Calculated properties

Crystal, Space group, System, Functional, Remark, Surface energy γ [J m-2]
TiMnSb, "P4/nmm, No. 129", "(001) face, 18.1 Å thick film", r2SCAN+rVV10, doubtful: it includes the strain energy of another functional's geometry, 0.83